crystal; space group; system; theory; remark; highest Γ-point phonon frequency [cm^-1]
KSeO2F; P21/m, no. 11; -; SevenNet-0 (machine-learned potential); without LO-TO splitting; 853
SrGaH5; F-43m; on the lattice of BaGaH5; PET-OMAD-S+D3(BJ) (machine-learned potential); without LO-TO splitting; 1775